Calculated properties

Calculations on the Zr2Sc6O(100) surface (space group C2/m, no. 12) (terminated by Zr over Sc) with DFT-r2SCAN yield an electron work function of 3.40 eV.

With DFT-r2SCAN, we obtain for the Ti7P4(20-1) surface (space group C2/m, no. 12) (terminated by Ti over P) an electron work function of 3.44 eV.

Calculations on the Ir2RhNb(001) surface (space group P4/mmm, no. 123) (terminated by NbRh over 2 Ir) with DFT-r2SCAN yield an electron work function of 4.65 eV.

Calculations on the RbSb2(20-1) surface (space group C2/m, no. 12) (terminated by Sb over Sb and Rb) with r2SCAN+rVV10 yield an electron work function of 3.93 eV.

With DFT-r2SCAN, we obtain for the (010) surface of ErCd3 (space group Cmcm) (ending in Cd over Er) an electron work function of 3.60 eV.

With DFT-r2SCAN, we obtain for the (0001) surface of Al2Ti5N3 (space group R-3m) (ending in Ti over N and Ti) an electron work function of 4.81 eV.

With DFT-r2SCAN, we obtain for the Sc2TeSe(01-15) surface (space group R3m, no. 160) (terminated by Sc over ScSe) an electron work function of 2.89 eV.

With DFT-r2SCAN, we obtain for the (100) surface of Y6P2Se3S (space group C2/m) (ending in Y over SeS) an electron work function of 2.24 eV.

With r2SCAN+rVV10, we obtain for the (10-11) surface of Zn2GaCr3Te8 (space group R-3m) (ending in half a plane of Cr over Zn) an electron work function of 4.76 eV.

With DFT-r2SCAN, we obtain for the CuCaSrGeSi2(001) surface (space group Fmmm, no. 69) (terminated by 2 Ca over Ge) an electron work function of 2.86 eV.

With DFT-r2SCAN, we obtain for the (101) surface of ZrNb5C5 (space group C2/m) (ending in ZrNb5C5 over ZrNb5C5) an electron work function of 3.69 eV.

With DFT-r2SCAN, we obtain for the (010) surface of C54 TiSi2 (space group Fddd) (ending in Si over Ti) an electron work function of 4.67 eV. Experiment gives TiSi2 (Fddd) a work function of 4 eV.

With r2SCAN+rVV10, we obtain for the 1T-TiSe2(0001) surface (terminated by Se over Ti) an electron work function of 5.54 eV.

With DFT-r2SCAN, we obtain for the Ti2Na2Sb2O(103) surface (space group I4/mmm, no. 139) (terminated by TiO over Sb) an electron work function of 3.17 eV.

Calculations on the V2Ti2GeSi(001) surface (space group P4mm, no. 99) (terminated by Ti over Ge) with DFT-r2SCAN yield an electron work function of 3.14 eV.

Calculations on the Sc4GeTe3(201) surface (space group Cmmm, no. 65) (terminated by Sc over Sc2GeTe3) with DFT-r2SCAN yield an electron work function of 3.52 eV.